Simulation summary

LAK on r2SCAN geometries gives a Ga atom (bonded to 5 O; 2.84 Å from the defect) at an O vacancy (charge 0; the missing O was bonded to 3 Ga; nearest metals Ga at 1.6 Å, Ga at 1.7 Å, Ga at 2.4 Å, Ga at 2.8 Å and Ga at 3.2 Å) in non-crystalline In–Ga–Zn oxide with [In]:[Ga]:[Zn] = 1:4:1 (remark: such values missed their lab check; a learned potential made the glass) a ⁷¹Ga quadrupolar coupling constant C_Q of -16.2 MHz.
LAK on r2SCAN geometries predicts that a Ga atom (bonded to 4 O; 3.09 Å from the defect) at an O vacancy (charge 0; the missing O was bonded to 2 Ga and 1 Zn; nearest metals Ga at 1.3 Å, Ga at 1.7 Å, Zn at 2.3 Å, Ga at 3.1 Å and Zn at 3.1 Å) in non-crystalline In–Ga–Zn oxide with [In]:[Ga]:[Zn] = 1:3:6 (remark: such values missed their lab check; a learned potential made the glass) has a ⁷¹Ga quadrupolar coupling constant C_Q of -14.6 MHz.
HSE06 on r2SCAN geometries predicts that a Ga atom (with a share of the trapped electrons; neighbours O at 1.88, 1.89 and 1.92 Å; nearest metal Ga at 2.60 Å; 1.68 Å from the defect) at an O vacancy holding one H (charge -1; as H on metal; the missing O was bonded to 1 In, 1 Ga and 2 Zn; nearest metals Ga at 1.2 Å, Ga at 1.7 Å, Ga at 2.8 Å, Zn at 3.0 Å and In at 3.3 Å) in non-crystalline InGaZnO4 formed by cooling at 3 kelvin per picosecond (remark: such values missed their lab check; a learned potential made the glass; it may ionize in a larger cell; metals trap two of the electrons, and in HSE06 such forms are almost never as stable as charge +1) has a ⁷¹Ga quadrupolar coupling constant C_Q of -20.9 MHz and a quadrupolar asymmetry parameter ηQ of 0.51.
LAK on r2SCAN geometries gives a Ga atom (bonded to 5 O; 3.87 Å from the defect) at an O vacancy (charge 0; the missing O was bonded to 2 In and 1 Ga; nearest metals Ga at 1.6 Å, In at 1.9 Å, In at 2.4 Å, Ga at 3.0 Å and Ga at 3.4 Å) in amorphous In-Ga-O with In:Ga = 1:2 (remark: such values missed their lab check; a learned potential made the glass) a ⁷¹Ga quadrupolar coupling constant C_Q of -15.8 MHz.